Simulation summary

1. orthorhombic Ni3Al (100) surface (Pmmn), 6.1 Å film: r²SCAN mean distance to the nearest neighbour 2.446 Å, distance between the film's outermost nuclei 4.064 Å, shortest distance between two atoms 2.432 Å
2. orthorhombic Ba4ZnAg3Pb4 (Imm2): PBEsol volume 31.7 Å³/atom
3. tetragonal Sc2PdAu (110) surface (P4/mmm), 9.4 Å film: r²SCAN mean distance to the nearest neighbour 2.768 Å, distance between the film's outermost nuclei 7.115 Å, shortest distance between two atoms 2.665 Å
4. Mn2GeBr6 (C2/m): r2SCAN+SOC largest spin moment on one atom 4.513 μB, largest orbital moment on one atom, in size 0.006 μB
5. chalcopyrite AgInTe2, P on the Te site, 1 in 16: PET-OMAD-S+D3(BJ) (machine-learned potential) substitution energy 0.62 eV
6. alpha-WO3 (P4/ncc), Rh on the W site, 1 in 8: HSE06 computed widest gap near the Fermi level 0.214 eV, computed gap between filled and empty levels 0.190 eV, net spin moment of the cell 3 μB, largest spin moment on one atom 1.058 μB; vs measured: WO3 (P21/c): band gap = 2.8 eV (n-type)
7. monoclinic Pb5HgTe6 (010) surface (C2/m), 13.5 Å film: r²SCAN surface energy 0.19 J/m2
8. tetragonal YSnSe2O (P4/nmm), neutral vacancy on the Se sublattice (4-fold site), 30-atom cell, from the pure elements: r2SCAN+D3(BJ)+SOC (remark: doubtful: it includes the strain energy of another functional's geometry) formation energy 1.48 eV